Simulation summary

When Sr2Ca2Au (C2/m) is calculated with r²SCAN+SOC, the density of electronic states g(E) within roughly 0.4 eV on either side of the Fermi level is 0.977 states/eV per atom.
When MgLaPd2 (R-3m, No. 166) is calculated with DFT-r2SCAN, the formation energy is -0.8 eV atom⁻¹.
When a 2D sheet of Ga6Te3SeS2 (Cm, No. 8) (1 ML) is calculated with HSE12s, the computed energy gap is 2.4 eV.
We ran GAM on a HfNbAg(001) slab (P4/nmm, No. 129) (t_film = 9.6 Å) and found that its work function is 3.8 eV.
When Sn substituting for Ge in BaAg2GeSe4 (I222, No. 23) (site fraction 1/4) is calculated with DFT-HSE06, the substitution energy E_sub is -0.1 eV.
We ran PBEsol+SOC on a zircon-type NdCrO4(110) slab (t_film = 5.1 Å) and found that its density of electronic states g(E) within roughly 0.2 eV on either side of the Fermi level is 0.923 states/eV per atom, its largest local spin magnetic moment μ_spin is 2.932 Bohr magnetons and its largest absolute orbital contribution to an atom's magnetic moment is 1.889 Bohr magnetons.
We ran optB88-vdW on neutral interstitial Sn in TiSn2TaSe8 (C2/m, No. 12) (24-atom supercell) and found that its density of electronic states g(E) within roughly 0.4 eV on either side of the Fermi level is 0.389 states/eV per atom.
When vanadium substituting for Hf in HfZr2SnSe8 (P-3m1, No. 164) (site fraction 1/4) is calculated with rVV10 (remark: doubtful: the moment doesn't fit the electron count, so bands are partly filled on this k-mesh), the total spin moment per cell is 1.16 Bohr magnetons and the largest local spin magnetic moment μ_spin is 1.374 Bohr magnetons.
We ran r²SCAN+SOC on Cd substituting for In (6-fold site) in Pd2In3 (P-3m1, No. 164) (site fraction 1/18) (remark: doubtful: it includes the strain energy of another functional's geometry) and found that its substitution energy E_sub is 0.2 eV.
When a neutral vacancy on the Se sublattice (next to 1 Pt and 2 Sn) in a sheet of TiSn2Pt2Se10 (supercell size: 30 atoms, reference: pure elements) is calculated with DFT-r2SCAN, the formation energy E_f is 1.8 eV.
When Se substituting for N (site 3 of 4) in Hf3Ti3C2N4 (P4mm, No. 99) (site fraction 1/16) is calculated with DFT-HSE06, the density of electronic states g(E) within roughly 0.4 eV on either side of the Fermi level is 0.188 states/eV per atom.
We ran DFT-r2SCAN on a neutral vacancy on the Si sublattice (site 2 of 2) in SrLaRu2Si2 (P4mm, No. 99) (24-atom supercell) and found that its average outward displacement of the defect's nearest neighbors is 0.062 Å and its maximum host-atom displacement Δr_max is 0.105 Å.
When Sr3Al2SnO9 (P-3m1, No. 164) is calculated with DFT-PBEsol, the G_VRH is 86.32 GPa, the VRH Young's modulus is 219.2 GPa, the elastic constant C11 is 272.0 GPa, the elastic constant C12 is 100.6 GPa, the elastic constant C13 is 103.7 GPa and the elastic constant C33 is 265.8 GPa.
When a neutral Al-on-Pt antisite defect in Rh2PtAl (I-4m2, No. 119) (supercell size: 32 atoms, reference: pure elements) is calculated with SCAN+rVV10, the formation energy E_f is -1.2 eV.
We ran PBEsol+DMFT on Pd substituting for Ta in theta-TaN (P-6m2) (12.5% Pd) and found that its long-time d-shell moment in the paramagnet (maximum over sites) is 0.005 Bohr magnetons and its maximum equal-time d-shell moment is 0.767 Bohr magnetons.
When a Zr2Ti2C3(010) slab (C2/m, No. 12) (t_film = 6.5 Å) is calculated with DFT-HSE06, the density of electronic states g(E) within roughly 0.2 eV on either side of the Fermi level is 0.405 states/eV per atom.
We ran PET-MAD-S 1.6 (machine-learned potential) on a neutral Al-on-Ga antisite defect in RuGa2Al6 (P31m, No. 157) (supercell size: 27 atoms, reference: pure elements) and found that its formation energy E_f is 0.1 eV.
We ran mBEEF on NbAu4Ag (P4/mmm) and found that its density of electronic states g(E) within roughly 0.4 eV on either side of the Fermi level is 0.470 states/eV per atom.
When Sr substituting for Na in KNa2Cu3P2 (R-3m, No. 166) (site fraction 1/8) is calculated with DFT (LDA) (remark: doubtful: it includes the strain energy of another functional's geometry), the substitution energy E_sub is -0.7 eV.
We ran HISS on Co3PdNi4 (Pm, No. 6) (remark: doubtful: the cells may be in different spin or electronic states, so their differences needn't come from the stated change) and found that its density of electronic states g(E) within roughly 0.4 eV on either side of the Fermi level is 0.219 states/eV per atom, its spin polarization near EF is -5.64 % and its largest local spin magnetic moment μ_spin is 2.273 Bohr magnetons.
When a TiCo(100) slab (Pnma, No. 62) (t_film = 13.0 Å) is calculated with r²SCAN+rVV10, the E_surf is 2.7 J m-2.
We ran PBEsol+DMFT on a neutral vacancy on the Ir sublattice (site 2 of 3) in Fe13Ir3 (P4/mmm, No. 123) (32-atom supercell) and found that its long-time d-shell moment in the paramagnet (maximum over sites) is 2.333 Bohr magnetons and its maximum equal-time d-shell moment is 2.672 Bohr magnetons.
We ran mBEEF on a Ga2Al2NP3(11-20) slab (R3m, No. 160) (t_film = 5.5 Å) (remark: doubtful: it includes the strain energy of another functional's geometry) and found that its E_surf is 0.7 J m-2.
When CaCu2In (Pmma) is calculated with DFT-HSE06, the density of electronic states g(E) within roughly 0.4 eV on either side of the Fermi level is 0.305 states/eV per atom.
We ran r²SCAN+D3(BJ) on a 2D sheet of NbMoS3Se (Pm, No. 6) (thickness of 2 layers) and found that its density of electronic states g(E) within roughly 0.2 eV on either side of the Fermi level is 0.524 states/eV per atom.
We ran PET-OMat-S (machine-learned potential) on Ti4Cu5Ag (Cmmm, No. 65) and found that its Debye temperature (elastic) is 302.4 K.
We ran DFT-HSE06 on HfFeGe (P4/nmm, No. 129) and found that its density of electronic states g(E) within roughly 0.2 eV on either side of the Fermi level is 0.359 states/eV per atom.
We ran PBEsol+DMFT on a neutral vacancy on the Cu sublattice in Ca3Cu2Ni2As4 (P-3m1, No. 164) (33-atom supercell) and found that its long-time d-shell moment in the paramagnet (maximum over sites) is 0.092 Bohr magnetons and its maximum equal-time d-shell moment is 1.031 Bohr magnetons.
We ran AM05 on Mg2LaInSi (I4mm, No. 107) and found that its computed energy gap is 0.0 eV.
When a Zr2Ni2GaSb(110) slab (I-42d, No. 122) (t_film = 8.4 Å) is calculated with DFT-PBEsol, the E_surf is 2.0 J m-2.
We ran DFT-r2SCAN on a neutral vacancy on the Pt sublattice in PtIn6 (P4/mmm, No. 123) (28-atom supercell) and found that its average outward displacement of the defect's nearest neighbors is -0.104 Å and its maximum host-atom displacement Δr_max is 0.105 Å.
When MoSi7C8 (P3m1, No. 156) is calculated with PET-OMAD-S (machine-learned potential), the formation energy is -0.1 eV atom⁻¹.